First-principles data

A neutral sulfur interstitial (S_i) in monoclinic Cu5Si2S7 (#5) (periodic cell with 28 atoms) was studied in r²SCAN, where its largest shift of a host atom equals 0.872 Å. Within HSE06, a neutral oxygen vacancy (Vac_O) (4-fold site) in orthorhombic CdVO3 (#62) (periodic cell with 40 atoms) is found to have a largest shift of a host atom of 0.388 Å. A neutral Li interstitial in Ge5Si5C2 (P1) (48-atom cell) was studied in r²SCAN (remark: doubtful: a reported test of magnetic order or of stability may not show what is said of it), where its largest shift of a host atom equals 1.467 Å. A neutral bismuth interstitial (Bi_i) in triclinic Sn3SbBi3 (#2) (periodic cell with 28 atoms) was studied in PBEsol, where its largest shift of a host atom equals 2.237 Å. Within r²SCAN, a neutral phosphorus interstitial (P_i) in wurtzite boron monophosphide (periodic cell with 36 atoms) is found to have a largest shift of a host atom of 1.081 Å. Within r²SCAN, a neutral chlorine vacancy (VCl) (4-fold site) in tetragonal potassium magnesium trichloride (KMgCl3) (#127) (periodic cell with 40 atoms) is found to have a largest shift of a host atom of 0.108 Å. Neutral interstitial oxygen (O_i) in trigonal CsMnVCl6 (#149) (periodic cell with 27 atoms) was studied in r²SCAN, where its largest shift of a host atom equals 0.100 Å. A neutral H interstitial in SrPtAl6 (P4/mmm) (32-atom cell) was studied in r²SCAN, where its largest shift of a host atom equals 0.128 Å.